1. CsNi2Se3 [P-3m1]: r2SCAN+rVV10 formation energy per atom -0.7 eV per atom
2. Ti₉C₂O₄ [P-3c1]: DFT-r2SCAN bare Drude plasma energy 2.53 eV, energy of the lowest-lying plasmon 14.14 eV, solar absorptance of an opaque sample 45 %, daylight transmittance of a 10 nm film 26 %, width of the hyperbolic frequency range 0.00 eV, mean imaginary part of the interband dielectric function from 800 to 2500 nm 34
3. La3Cu2In3 [C2/m]: DFT-r2SCAN electric field gradient Vzz at Cu 6.19 ×10²¹ V/m², η of the EFG at Cu 0.27, magnitude of CQ(Cu) 32.9 MHz, highest nuclear quadrupole resonance frequency of copper 16.7 MHz
4. Na₆ZnS₄ [P6₃mc]: r2SCAN shifted to the HSE06 gap direct absorption onset at α = 1 μm⁻¹ 3.37 eV, calculated blueshift of the absorption onset from the bandgap 0.12 eV, direct absorption onset at α = 10 μm⁻¹ 4.40 eV, 589 nm absorption coefficient due to k-conserving transitions 0.00 per μm, ideal PCE at 0.5 μm absorber thickness (direct transitions only) 2.0 %